DFT results

| Crystal | Symmetry | System | Method | Remark | Result |
|---|---|---|---|---|---|
| trigonal Ba3Sc2ZrO9 | P-3m1, trigonal | +3% biaxial strain in the (11-20) plane | LDA | - | density of states within about 0.4 eV of the Fermi energy 0.812 states/eV per atom |
| cubic InGeSb | P213, cubic | - | HISS | - | density of states within about 0.4 eV of the Fermi energy 0.505 states/eV per atom |
| orthorhombic LaCo2Ga5 | Immm, orthorhombic | - | r²SCAN+rVV10 | - | density of states within about 0.4 eV of the Fermi energy 0.524 states/eV per atom |
| monoclinic Sr2Bi3 | C2/m, monoclinic | - | BEEF-vdW | - | density of states within about 0.4 eV of the Fermi energy 0.456 states/eV per atom |
| monoclinic NiB | P21/m, monoclinic | - | r²SCAN+rVV10 | - | density of states within about 0.4 eV of the Fermi energy 0.287 states/eV per atom |
| RhCd2 | P4/mmm | - | LDA | - | density of states within about 0.4 eV of the Fermi energy 0.369 states/eV per atom |
| Mg2HfZr3In6 | I4mm | at 1.5 GPa | TM | - | density of states within about 0.4 eV of the Fermi energy 0.544 states/eV per atom |
| HfTiP | P4/nmm | - | vdW-DF | - | density of states within about 0.4 eV of the Fermi energy 0.530 states/eV per atom |
| 4Hb-TaS2 | - | +1% biaxial strain in the (0001) plane | r²SCAN+D3(BJ) | - | density of states within about 0.4 eV of the Fermi energy 0.529 states/eV per atom; elastic strain energy 2.996 meV per atom; average in-plane stress (tensile positive) 2.444 GPa |
| orthorhombic MnCu2Al3 | Cmmm, orthorhombic | - | HISS | doubtful: it relaxed to a cell whose proportions differ from the given one's by over 8% | density of states within about 0.4 eV of the Fermi energy 0.238 states/eV per atom; largest atomic spin magnetic moment 3.970 Bohr magnetons |
| tetragonal ZrV5C6 | P4/mmm, tetragonal | - | rMS-RPBEl | - | density of states within about 0.4 eV of the Fermi energy 0.540 states/eV per atom |
| orthorhombic Ta4Cu2Ni | Cmmm, orthorhombic | - | OFR2 | - | density of states within about 0.4 eV of the Fermi energy 0.889 states/eV per atom; E_mix (ref. Ta4Cu3 and Ta4Ni3, both P6/mmm) 16.18 meV per atom |
| cubic NbO2 | Pa-3, cubic | - | LDA | - | density of states within about 0.4 eV of the Fermi energy 0.842 states/eV per atom |
| orthorhombic RuIr2 | Cmcm, orthorhombic | on the lattice of RuCu2 | LDA | - | density of states within about 0.4 eV of the Fermi energy 0.859 states/eV per atom |
| 1T-VTe2 | P-3m1, trigonal | - | r²SCAN | - | density of states within about 0.4 eV of the Fermi energy 0.704 states/eV per atom; spin polarization P close to the Fermi level 71.45 %; largest atomic spin magnetic moment 1.618 Bohr magnetons |
| orthorhombic Nb4V2CuAu3 | Amm2, orthorhombic | - | r²SCAN | - | density of states within about 0.4 eV of the Fermi energy 0.675 states/eV per atom; E_mix (ref. Nb2VAu2 and Nb2VCu2, both I4/mmm) 1.905 meV per atom |
| TiMo3Si2C6 | P3m1 | -1.5% uniaxial strain along [0001] | LDA | - | density of states within about 0.4 eV of the Fermi energy 0.443 states/eV per atom |
| tetragonal Sc6Co4NiPd | I4/mmm, tetragonal | - | rVV10 | - | density of states within about 0.4 eV of the Fermi energy 0.540 states/eV per atom; spin polarization P close to the Fermi level 16.46 %; largest atomic spin magnetic moment 0.749 Bohr magnetons |
| trigonal ordered SnMoS0.5Se3.5 | P3m1, trigonal | - | rVV10 | - | density of states within about 0.4 eV of the Fermi energy 0.373 states/eV per atom |
| orthorhombic CuAlGaO4 | Imma, orthorhombic | - | r²SCAN+D3(BJ)-ATM | doubtful: the cells may differ in a second way, such as a distortion that only some of them made, so their differences needn't come from the stated change | density of states within about 0.4 eV of the Fermi energy 0.143 states/eV per atom |
| monoclinic ordered Ga0.25Al0.25In0.5As | P2/m, monoclinic | - | HSE06 | - | density of states within about 0.4 eV of the Fermi energy 0.230 states/eV per atom; maximum zone-centre phonon frequency ω_max of the modelled cell 279.0 cm^-1 |
| orthorhombic Sc2Mg | Cmcm, orthorhombic | - | r²SCAN+D3(BJ) | - | density of states within about 0.4 eV of the Fermi energy 1.174 states/eV per atom |
| hexagonal TiTa2AlC2 | P63/mmc, hexagonal | - | LAK | - | density of states within about 0.4 eV of the Fermi energy 0.267 states/eV per atom |
| Rb2N2F | C2/m | - | HSE06 | - | density of states within about 0.4 eV of the Fermi energy 0.346 states/eV per atom |